Simulation summary

Within PBEsol, the (010) surface of Ta2AsP (Imm2) (5.1 Å film) is found to have a surface energy per unit area of 2.9 J/m².
CuAu-ordered In₀.₅Ga₀.₅Sb was studied in revPBE (remark: doubtful: it includes the strain energy of another functional's geometry), where its enthalpy of mixing ΔH_mix from the F4̄3m end members InSb and GaSb equals 15.46 meV atom⁻¹.